First-principles data

MACE-MPA-0 (machine-learned potential) run on PbMgSeTe [P3m1] (remark: without LO-TO splitting) finished: highest phonon wavenumber at q = 0 (without LO–TO splitting) = 264 1/cm
MACE-MPA-0 (machine-learned potential) run on PbMn2SeTe2 [Imm2] (remark: without LO-TO splitting) finished: highest phonon wavenumber at q = 0 (without LO–TO splitting) = 187 1/cm
SevenNet-0 (machine-learned potential) run on TiRuIr2O8 [Cmm2] (remark: without LO-TO splitting) finished: highest phonon wavenumber at q = 0 (without LO–TO splitting) = 669 1/cm
PET-OMat-S (machine-learned potential) run on NbCu [R-3m] (remark: without LO-TO splitting) finished: highest phonon wavenumber at q = 0 (without LO–TO splitting) = 221 1/cm
PET-OMat-S (machine-learned potential) run on TiCo [Pm-3m], +1.5% biaxial strain in the (001) plane (remark: without LO-TO splitting) finished: highest phonon wavenumber at q = 0 (without LO–TO splitting) = 212 1/cm
MACE-MPA-0+D3(BJ) (machine-learned potential) run on In2GaAlSe6 [Cm] (remark: without LO-TO splitting) finished: highest phonon wavenumber at q = 0 (without LO–TO splitting) = 265 1/cm
PBEsol run on NbZn2 [Fd-3m] (remark: without LO-TO splitting) finished: highest phonon wavenumber at q = 0 (without LO–TO splitting) = 341 1/cm
PBEsol run on HfSnO4 [Cmmm], +1.6% biaxial strain in the (001) plane (remark: without LO-TO splitting) finished: highest phonon wavenumber at q = 0 (without LO–TO splitting) = 734 1/cm